Calculated properties

- bare (111)-oriented iridium surface, surface Ir atom (bonded to 9 Ir, and to N of the adsorbate; 0.1 Å above the adsorbate-free surface's top heavy atom; one of 2 alike) beside the adsorbed product of the step SiMe3* → SiMe2* + Me* (earlier: SiMe3(NMe2) dissociates at its bond to NMe2), adsorbed at a surface density of 0.98 × 10¹⁴ per cm²: PBEsol ΔSCF on r2SCAN+rVV10 geometries (remark: its lab check passed, but had no case like this; the product may have lower forms) Ir 4f7/2 binding energy (referenced to the Fermi level, calibrated to one measured line) 60.58 eV, Ir 4f7/2 binding energy shift relative to the substrate peak -0.22 eV
- SrHfO$_3$ perovskite (2 Y_Sr + 1 Sr vacancy per 8 f.u.), 0 K clamped monodomain response, lowest-energy atomic arrangement found, zero-stress geometry in Pm, axes a$_{pc}$ ≤ b$_{pc}$ ≤ c$_{pc}$: r2SCAN+rVV10 with PBEsol's Born charges and ε∞ (remark: this method missed its lab check) average static dielectric constant 23.5, a-axis static dielectric constant 26.2, static permittivity ε$_b$ 22.7, ε$_c$(0) 21.7
- amorphous SiO2 on rutile SnO2(101), O atom (bonded to 3 Sn at 2.04 to 2.11 Å; 5.7 Å into the rutile SnO2 from the interface) in a stack: DFT-HSE06 (remark: one small model of the interface) oxygen partial atomic charge (IAO scheme, ground state) -0.89 e
- bare Mo(110) surface relative to amorphous SiO$_2$ with 4.1 OH nm⁻², initial uptake of tricarbonyl(trimethylenemethane)ruthenium after the inhibitor aniline (100 Pa; a layer with a one-molecule gap in each cell wherever it stays), P$_{prec}$ = 10 Pa: transition-state theory on optB88-vdW//r2SCAN+rVV10 (no better than guessing on published processes) (remark: r2SCAN+rVV10 missed its lab check on sticking probabilities; first steps on ideal surfaces, not a film's selectivity; one patch of a glass that a learned potential made; the limits are for a further step that takes 1 s or no time; the reference surface relaxed to a lower form; the slab has a lower form; this approach missed its lab check on selectivity; uptake on Mo(110) may be too high) lower bound on the uptake rate on Mo(110) relative to that on SiO$_2$ at 250 °C, as log10 4.7, lower bound on the uptake rate on Mo(110) relative to that on SiO$_2$ at 350 °C, as log10 4.8, upper limit of the log10 uptake-rate ratio Mo(110)/SiO$_2$ at 250 °C 6.9, upper limit of the log10 uptake-rate ratio Mo(110)/SiO$_2$ at 350 °C 8.7